First-principles data

r2SCAN gives orthorhombic Nb-Pd-Pt compound NbPd$_{2}$Pt (Pmmn, no. 59) a calculated E$_{g}$ (with SOC) of 0.00 eV. r2SCAN gives trigonal yttrium platinum copper silicide YPt$_{2}$CuSi$_{2}$ (P-3m1, no. 164) a calculated E$_{g}$ (with SOC) of 0.00 eV. r2SCAN gives tetragonal lanthanum nickel gold germanide La$_{2}$Ni$_{4}$AuGe$_{3}$ (P-4m2, no. 115) a calculated E$_{g}$ (with SOC) of 0.00 eV. HSE06 gives monoclinic InAs$_{2}$Se$_{6}$ (C2/c, no. 15) a calculated E$_{g}$ (with SOC) of 0.00 eV. r2SCAN predicts that Y3Pt7Ge2 (Cmmm) has a calculated E$_{g}$ (with SOC) of 0.00 eV. HSE06 gives rhombohedral Ag$_{4}$Te$_{3}$S$_{8}$ (R-3m, no. 166) a calculated E$_{g}$ (with SOC) of 0.00 eV. HSE06 predicts that Ta2NiSe5 (Cmcm) has a calculated E$_{g}$ (with SOC) of 0.00 eV. r2SCAN predicts that tetragonal chromium nickel antimonide CrNi$_{14}$Sb (P4/mmm, no. 123) has a calculated E$_{g}$ (with SOC) of 0.00 eV. r2SCAN gives tetragonal Sr-Pd-Ga-Sn compound Sr$_{2}$Pd$_{4}$GaSn$_{3}$ (P-4m2, no. 115) a calculated E$_{g}$ (with SOC) of 0.00 eV. r2SCAN gives monoclinic Ni-Pt-Cu compound NiPt$_{6}$Cu$_{5}$ (P2/m, no. 10) a calculated E$_{g}$ (with SOC) of 0.00 eV. r2SCAN+rVV10 predicts that rock salt AmTe has a calculated E$_{g}$ (with SOC) of 0.00 eV. r2SCAN predicts that tetragonal Na-Ra-Pb compound Na$_{2}$RaPb$_{4}$ (I4/mmm, no. 139) has a calculated E$_{g}$ (with SOC) of 0.00 eV. r2SCAN predicts that rhombohedral Ac$_{6}$SbO$_{12}$ (R-3, no. 148) has a calculated E$_{g}$ (with SOC) of 0.00 eV. HSE06 gives monoclinic calcium aluminum tantalum oxide CaAlTaO$_{5}$ (P2$_{1}$/c, no. 14) a calculated E$_{g}$ (with SOC) of 5.54 eV. r2SCAN predicts that Co2Ni3Pt (R-3m) has a calculated E$_{g}$ (with SOC) of 0.00 eV. r2SCAN gives tetragonal Hf-Ta-Zn compound Hf$_{4}$TaZn$_{3}$ (P4/mmm, no. 123) a calculated E$_{g}$ (with SOC) of 0.00 eV. r2SCAN predicts that tetragonal La-Cu-Au-Al compound La$_{5}$Cu$_{2}$Au$_{3}$Al$_{15}$ (I4mm, no. 107) has a calculated E$_{g}$ (with SOC) of 0.00 eV. HSE06 predicts that monoclinic Y$_{4}$GeTe$_{2}$S (P2/m, no. 10) has a calculated E$_{g}$ (with SOC) of 0.00 eV. r2SCAN predicts that monoclinic Mg-Ir-Al compound Mg$_{16}$IrAl$_{12}$ (Cm, no. 8) has a calculated E$_{g}$ (with SOC) of 0.00 eV. HSE06 predicts that triclinic calcium antimonide CaSb$_{3}$ (P-1, no. 2) has a calculated E$_{g}$ (with SOC) of 0.00 eV. HSE06 gives monoclinic rubidium lithium protactinium telluride RbLiPaTe$_{4}$ (P2$_{1}$/m, no. 11) a calculated E$_{g}$ (with SOC) of 0.00 eV. r2SCAN predicts that tetragonal Ag-Zn-Sn compound Ag$_{12}$Zn$_{3}$Sn (P4/mmm, no. 123) has a calculated E$_{g}$ (with SOC) of 0.00 eV. r2SCAN predicts that ZrNi2Ir (P4/mmm) has a calculated E$_{g}$ (with SOC) of 0.00 eV. r2SCAN predicts that Cu3Te4 (C2/m) has a calculated E$_{g}$ (with SOC) of 0.00 eV.